[r²SCAN-D4//ωB97X-D3(BJ)] gas-phase ion-pair formation e⁻ + ZnEt(nBu) → Zn(nBu)⁺ + C2H5⁻ + e⁻ (remark: not checked against measurements): thermodynamic threshold energy at 0 K = 9.84 eV
[CCSD(T)//ωB97X-D3(BJ)] Ta–Br bond scission on electron attachment to gas-phase TaBr giving Ta⁻ and neutral Br (remark: not checked against measurements; includes a large, rough spin-orbit shift; a ground state's spin is unsure; an atom's spin-orbit lowering may be too small): thermodynamic threshold energy at 0 K = 3.59 eV
[r²SCAN-D4//ωB97X-D3(BJ)] gas-phase dissociative electron attachment e⁻ + InMe2(NMe3) → InMe(NMe3) + CH3⁻ (remark: not checked against measurements): thermodynamic threshold energy at 0 K = 1.37 eV
[PBE0-D3(BJ)//ωB97X-D3(BJ)] the gas-phase dissociative ionization e⁻ + GeCl2(NEt2) → GeCl(NEt2) + Cl⁺ + 2 e⁻ (remark: not checked against measurements): thermodynamic threshold energy at 0 K = 15.09 eV
[ωB97M-V//ωB97X-D3(BJ)] the gas-phase dissociative ionization e⁻ + AlH3(C2H4) → AlH2(C2H4)⁺ + H + 2 e⁻ (remark: not checked against measurements): thermodynamic threshold energy at 0 K = 9.61 eV
[r²SCAN-D4//ωB97X-D3(BJ)] the gas-phase dissociative ionization e⁻ + SnEtCl3 → SnCl3⁺ + C2H5 + 2 e⁻ (remark: not checked against measurements): thermodynamic threshold energy at 0 K = 11.23 eV
[r²SCAN-D4//ωB97X-D3(BJ)] gas-phase electron-impact dissociative ionization TaCl2 + e⁻ → Cl⁺ + TaCl + 2e⁻ (remark: not checked against measurements; includes a large, rough spin-orbit shift; a ground state's spin is unsure): thermodynamic threshold energy at 0 K = 18.48 eV
[B2GP-PLYP-D3(BJ)//ωB97X-D3(BJ)] the gas-phase ion-pair formation e⁻ + Ru(EtCp)2 → Ru(EtCp)⁺ + EtCp⁻ + e⁻ (remark: not checked against measurements): thermodynamic threshold energy at 0 K = 9.97 eV
[r²SCAN-D4//ωB97X-D3(BJ)] the gas-phase dissociative ionization e⁻ + GaMe2(OCH2CF3) → GaMe(OCH2CF3)⁺ + CH3 + 2 e⁻ (remark: not checked against measurements): thermodynamic threshold energy at 0 K = 9.54 eV
[ωB97M-V//ωB97X-D3(BJ)] LaCl2(OH2)⁻ + Cl dissociation channel of electron attachment to an isolated LaCl3(OH2) molecule (remark: not checked against measurements): thermodynamic threshold energy at 0 K = 4.60 eV
[ωB97M-V//ωB97X-D3(BJ)] gas-phase dissociative electron attachment e⁻ + CF3CF2CHF2 → n-C3F7 + H⁻, parent molecule: 1,1,1,2,2,3,3-heptafluoropropane (remark: not checked against measurements): thermodynamic threshold energy at 0 K = 3.57 eV
[PBE0-D3(BJ)//ωB97X-D3(BJ)] the gas-phase dissociative ionization e⁻ + SbHF → SbF + H⁺ + 2 e⁻ (remark: not checked against measurements): thermodynamic threshold energy at 0 K = 16.13 eV
[B2GP-PLYP-D3(BJ)//ωB97X-D3(BJ)] gas-phase electron-impact dissociative ionization GaS + e⁻ → S⁺ + Ga + 2e⁻ (remark: not checked against measurements): thermodynamic threshold energy at 0 K = 13.83 eV
[ωB97M-V//ωB97X-D3(BJ)] gas-phase dissociative ionization e⁻ + Ru(C2Me2)(CO)3 → Ru(CO)3⁺ + MeC≡CMe + 2 e⁻, C2Me2: 2-butyne (remark: not checked against measurements; far from the other functionals): thermodynamic threshold energy at 0 K = 8.99 eV
[PBE0-D3(BJ)//ωB97X-D3(BJ)] gas-phase ion-pair formation e⁻ + GeHEt → GeH⁻ + C2H5⁺ + e⁻ (remark: not checked against measurements): thermodynamic threshold energy at 0 K = 9.41 eV
[PBE0-D3(BJ)//ωB97X-D3(BJ)] process e⁻ + Zn(SiH3)2 → Zn(SiH3)⁻ + SiH3 (DEA, gas phase) (remark: not checked against measurements): thermodynamic threshold energy at 0 K = 1.50 eV
[ωB97M-V//ωB97X-D3(BJ)] PF3⁻ formation from gaseous Ru(CO)(PF3) by electron-induced ion-pair dissociation, leaving Ru(CO)⁺ (remark: not checked against measurements; unsure, as CCSD(T) disagrees; a ground state's spin is unsure): thermodynamic threshold energy at 0 K = 9.26 eV
[PBE0-D3(BJ)//ωB97X-D3(BJ)] ScCl2⁻ + Cl dissociation channel of electron attachment to an isolated ScCl3 molecule (remark: not checked against measurements): thermodynamic threshold energy at 0 K = 3.70 eV
[ωB97M-V//ωB97X-D3(BJ)] gas-phase dissociative ionization e⁻ + RhCp(OH2) → Rh(OH2)⁺ + Cp + 2 e⁻ (remark: not checked against measurements; a structure keeps a stray imaginary mode): thermodynamic threshold energy at 0 K = 9.48 eV
[r²SCAN-D4//ωB97X-D3(BJ)] the gas-phase dissociative ionization e⁻ + Co(MeCp)(CO)2 → Co(CO)2 + MeCp⁺ + 2 e⁻ (remark: not checked against measurements; a ground state's spin is unsure): thermodynamic threshold energy at 0 K = 11.59 eV
[PBE0-D3(BJ)//ωB97X-D3(BJ)] the gas-phase dissociative ionization e⁻ + TaO2H → TaO2⁺ + H + 2 e⁻ (remark: not checked against measurements): thermodynamic threshold energy at 0 K = 11.61 eV
[r²SCAN-D4//ωB97X-D3(BJ)] gas-phase dissociative electron attachment e⁻ + GeH(OMe)2 → Ge(OMe)2 + H⁻ (remark: not checked against measurements): thermodynamic threshold energy at 0 K = 0.53 eV
[CCSD(T)//ωB97X-D3(BJ)] the gas-phase dissociative ionization e⁻ + Rh(C4H6) → Rh + 1,3-C4H6⁺ + 2 e⁻, ligand: butadiene (remark: not checked against measurements; some of this molecule's thresholds have a large triples correction; a ground state's spin is unsure; an atom's spin-orbit lowering may be too small): thermodynamic threshold energy at 0 K = 11.19 eV
[B2GP-PLYP-D3(BJ)//ωB97X-D3(BJ)] gas-phase ion-pair formation e⁻ + Si(GeH3)(OMe)3 → Si(OMe)3⁺ + GeH3⁻ + e⁻ (remark: not checked against measurements): thermodynamic threshold energy at 0 K = 7.79 eV